BCoMo(210) surface [Pnma, #62] by DFT (r2SCAN) → r²SCAN adsorption energy E_ads of molecularly adsorbed H2O -0.97 eV
AgGaSe3Zn [Cm, #8] by hybrid DFT (HSE06) → ΔEf -0.66 eV atom⁻¹
KBaVS4 [Pnma] by r2SCAN+rVV10 → G-modulus 17 GPa, modulus of elasticity 43 GPa
cubic antiperovskite OPbSr3(211) surface by r2SCAN+rVV10 → surface formation energy 0.89 J/m2
BaOSeZn [P6_3mc, #186] by DFT (r2SCAN) → K0 56 GPa
GaSiSe [R-3m] by r2SCAN+D4 → calculated minimum direct band gap 1.20 eV
Sb3Zr5 [P6_3/mcm, #193] by r2SCAN+rVV10 → atomic volume 22.4 Å^3/atom
OSc5 [C2/c, #15] by DFT (r2SCAN) → mass density 3.27 g cm⁻³, decomposition energy ΔEd (compound minus competing phases) 92 meV per atom, atomisation energy per atom 4.81 eV atom⁻¹, D(EF) 0.85 per eV per atom
S3Sr2Zn(001) surface [Pnma, #62] by DFT (r2SCAN) → surface formation energy 0.52 J/m2
GaN4PZn2 [I-4, #82] by hybrid DFT (HSE06) → calculated Eg 3.94 eV
CuIn2Se4(123) surface [I-4, #82] by r2SCAN+rVV10 → surface formation energy 0.52 J/m2
CuIrZr [Cmcm, #63] by DFT (r2SCAN) → G-modulus 64 GPa, modulus of elasticity 173 GPa
Ge3Si13(110) surface [P1, #1] by DFT (r2SCAN) (remark: may be polar) → surface formation energy 1.57 J/m2
MgPt4Cu [Cmmm] by DFT (r2SCAN) → mass density 16.37 g cm⁻³, decomposition energy ΔEd (compound minus competing phases) 86 meV per atom, atomisation energy per atom 5.11 eV atom⁻¹, D(EF) 0.59 per eV per atom
pyrochlore yttrium dititanate(110) surface by DFT (r2SCAN) → ionization potential (IP) 6.07 eV
S4Sc3 [P6_3/m, #176] by DFT (r2SCAN) → G-modulus 31 GPa, modulus of elasticity 80 GPa